First-principles data

Zr3KO2N2(0001) (P6_3mc) by PBEsol -> E_surf 0.43 J/m^2
Zn8Cd7GdAsTe7Se8(01-18) (R3m) by r2SCAN+rVV10 -> E_surf 0.50 J/m^2
MgSi2O5 (Ima2), (211) surface by r2SCAN -> E_surf 1.32 J/m^2
BeCu2Mg3(110) (Fd-3m) by r2SCAN -> E_surf 1.28 J/m^2
AlAg2TlS4(112) (I-4) by r2SCAN+rVV10 -> E_surf 0.61 J/m^2
Zn16Mg16OTe31(111) (Cmm2) by r2SCAN -> E_surf 0.31 J/m^2
LaSrN3(201) (Cmcm) by r2SCAN -> E_surf 0.50 J/m^2
Zr3O3N2(1-11) (P-1) by r2SCAN -> E_surf 1.12 J/m^2
NiTa(110) (P4/nmm), ISPIN = 1 by r2SCAN -> E_surf 2.56 J/m^2
ZnLi4TeO6(001) (Fddd) by r2SCAN -> E_surf 0.63 J/m^2
AlMg2Sr2LiN4(100) (P2_1/m) by r2SCAN -> E_surf 1.17 J/m^2
Ta4Ni3IrPt4 (Pm), (10-1) surface, no spin by r2SCAN -> E_surf 2.53 J/m^2
Rh2LuB2(112) (I4/mmm) by r2SCAN -> E_surf 1.94 J/m^2
Rh4ZnO8(100) (Imm2) by r2SCAN -> E_surf 1.04 J/m^2
Ni9Zr8Si7(111) (Cm), ISPIN = 1 by r2SCAN -> E_surf 2.12 J/m^2
La3Sb2N(013) (Pnma) by r2SCAN+rVV10 -> E_surf 0.72 J/m^2
PdRhP(112) (Pnma) by r2SCAN -> E_surf 1.49 J/m^2
HfCu2O4(110) (I4_1/a) by r2SCAN+U -> E_surf 1.64 J/m^2
Sc2GdRb3O6(0001) (P6_3/mcm) by r2SCAN (remark: may be polar) -> E_surf 2.07 J/m^2
B20 RhSi (P213), (210) surface by r2SCAN -> E_surf 1.74 J/m^2
2Ha-TaSe2(0001) by r2SCAN+rVV10 -> E_surf 0.19 J/m^2
CoMnNb(211) (Imma) by r2SCAN -> E_surf 2.54 J/m^2
ReTi2N4(001) (P4/nmm) by PBEsol -> E_surf 0.83 J/m^2
LuScO3 (P63cm), (21-30) surface by r2SCAN -> E_surf 1.33 J/m^2